We ran LC-ωPBE-D3(BJ)/SMD//B3LYP-D4 on the breaking of the Si-N bond by OH⁻(aq) in SiN_x modeled as the cluster SiF₃-NHSiH₃ (4 additional explicit H₂O, etchant at 1 mol L⁻¹, associative reaction path) (remark: this method missed its lab check; ωB97M-V's Si-N barriers are far below those from measured etch rates) and found that its Gibbs energy of activation at 25 °C taken as the largest increase from the reactants or any preceding minimum is 54.5 kJ/mol and its per-bond log10 TST rate (rate in s⁻¹) for 1 M etchant at T = 25 °C is 3.2.

We ran HSE06 on r2SCAN+rVV10 geometries on sphalerite-type ZnO with Na and B occupying 4.17% and 4.17% of the cation sublattice, respectively (unstressed, disorder represented by a single Zn₄₄Na₂B₂O₄₈ quasirandom cell) (remark: this method missed its lab check) and found that its calculated bandgap (counting any defect levels) is 2.17 eV.

When CH₃CH₂OH on Ir(111) with 1.9 preadsorbed MeCp ligands per nm² (surface cell area 1.61 nm²) is calculated with r2SCAN+rVV10//rev-vdW-DF2 (remark: the same calculation in rev-vdW-DF2 missed its lab check on clean surfaces), the adsorption energy E_ads (negative = bound) is -0.80 eV.

When an N atom (in C2H6NZr; bonded to 2 C and Zr) of the adsorbed product of the step O-H* + (O)2Zr(NMe2)2* → (O)3Zr(NMe2)* + HNMe2 (earlier: Zr(NMe2)4 binds at O-H and loses NMe2 as HNMe2, then the grafted group loses NMe2 as HNMe2 to another O-H) on hydroxylated monoclinic ZrO2(-111), with 4.5 bridging OH per nm² (coverage 0.75 per nm²) is calculated with PBEsol ΔSCF on r2SCAN+rVV10 geometries (remark: not checked against measurements; the product may have lower forms), the change in N 1s binding energy from that of N bonded to 2 C and Zr in tetrakis(dimethylamino)zirconium vapour is -0.87 eV.